| Compound | Symmetry | Functional | Incompressibility [GPa] |
|---|---|---|---|
| tetragonal Sn2Pb3Ge5 | I-4m2 | PBE | 39 |